Crystal	System	Method	Remark	Result
clean Mo(110)	band of the C-H stretch of CH3 bonded to two Mo and Pt (the 3rd highest in wavenumber of 3 such; one mode per cell) at the reacting site after the step Pt(MeCp)Me3 → Pt(MeCp)Me2* + Me*, cell area 1.1 nm²	r²SCAN+rVV10	not checked against measurements; other bonds also changed, which the equation doesn't show; the product may have lower forms	IR intensity per cell with the field normal to the surface 1.1 km/mol
α-cristobalite SiO₂(101) surface with 4.9 single silanol groups per nm²	band of the O-H stretch of weakly hydrogen-bonded OH bonded to Si (one mode per cell) at the reacting site after the step O-H* + Ru(EtCp)(dmpd) → O-Ru(dmpd)* + EtCpH (dmpd = 2,4-dimethylpentadienyl), cell area 1.6 nm²	r²SCAN+rVV10	not checked against measurements; the product may have lower forms	IR intensity per cell with the field normal to the surface 220 km/mol
clean Co(0001)	band of the Mo-O stretch of O bonded to two Co and Mo (one mode per cell) at the reacting site after the step MoO2Cl2 → MoO2Cl* + Cl*, cell area 0.8 nm²	r²SCAN+rVV10	not checked against measurements; the product may have lower forms	IR intensity per cell with the field normal to the surface 0.0 km/mol
clean Ru(0001)	band of the wag of NH2 bonded to two Ru (one mode per cell) at the reacting site after the step NH3 → NH2* + H* (NH3 dissociates at a bond to H), cell area 1.0 nm²	PBEsol	not checked against measurements; the product may have lower forms	IR intensity per cell with the field normal to the surface 0.1 km/mol
clean GaN(101̄0)	band of the rock of CH3 bonded to N (the 2nd highest in wavenumber of 3 such; one mode per cell) at the reacting site after the step SiMe3(NMe2) → SiMe3* + NMe2*, cell area 1.0 nm²	PBEsol	not checked against measurements; the product may have lower forms; rough, from few k-points	infrared intensity per cell, sum of the two in-plane polarizations 0.1 km/mol
(0001) surface of β-Si₃N₄ bearing 6.0 NH₂ and 6.0 NH per square nanometer	band of the antisymmetric C-H stretch of CH2 bonded to C and Ru (2 modes per cell) at the reacting site after the step Ru(dmbd)(CO)3 → Ru(dmbd)(CO)2* + CO (dmbd = 2,3-dimethylbutadiene), cell area 1.5 nm²	r²SCAN+rVV10	not checked against measurements; the product may have lower forms	IR intensity per cell with the field normal to the surface 4.0 km/mol
clean β-Ga₂O₃(010) surface	band of the symmetric N-C stretch of CH3 bonded to N (one mode per cell) at the reacting site after the step SiMe3(NMe2) → SiMe3* + NMe2*, cell area 1.4 nm²	PBEsol	not checked against measurements; the product may have lower forms	IR intensity per cell with the field normal to the surface 27 km/mol
hydroxylated α-Al2O3(1-102), with 4.1 terminal OH and 4.1 bridging OH per nm²	band of the O-H stretch of OH bonded to Al and Hf (the lower in wavenumber of 2 such; one mode per cell) at the reacting site after the step O-H* + HfCl4 → O-HfCl3* + HCl, 1.2 nm² cell	rev-vdW-DF2	not checked against measurements; the product may have lower forms	IR intensity per cell with the field normal to the surface 0.8 km/mol